Simulation summary

transition-state theory with Eckart tunneling on CCSD(T)//ωB97X-D3(BJ) run on ligand-exchange pathway from ZrH2F2 + SiH4 to ZrH3F + SiH3F in the gas phase (remark: not checked against measurements; its basis overbinds saddles with such heavy atoms, so the barrier is probably too low) finished: log10(k_∞/cm³ molecule⁻¹ s⁻¹) at 100 °C = -27.7, log10(k_∞/cm³ molecule⁻¹ s⁻¹) at 200 °C = -24.7, log10(k_∞/cm³ molecule⁻¹ s⁻¹) at 300 °C = -22.7, log10(k_∞/cm³ molecule⁻¹ s⁻¹) at 400 °C = -21.2
PBEsol on r2SCAN geometries run on Li_Ru substitutional defect in amorphous Ru80P20, site average (remark: not checked against measurements; a learned potential made the glass) finished: E_sub (vs. bulk Li and bulk Ru) = 0.01 eV